First-principles data

Li4AmSb2 in R-3m was studied in DFT (r2SCAN), where its electrons per atom (filled shells, Am 6d) equals 1.8, its electrons per atom (filled shells, Am 5f) equals 6.9, its band centre from the Fermi level (filled shells, Am 5f) equals -0.46 eV, its electrons per atom (filled shells, Sb 5s) equals 1.5, its band centre from the Fermi level (filled shells, Sb 5s) equals -9.40 eV and its electrons per atom (filled shells, Sb 5p) equals 4.4.
Within r2SCAN+rVV10, K3InAs2 in No. 72 is found to have an electrons per atom (filled shells, K 3p) of 6.0, a band centre from the valence band top (filled shells, K 3p) of -14.52 eV, an electrons per atom (filled shells, In 5s) of 1.1, a band centre from the valence band top (filled shells, In 5s) of -5.21 eV, an electrons per atom (filled shells, In 5p) of 1.8 and an electrons per atom (filled shells, As 4s) of 1.7.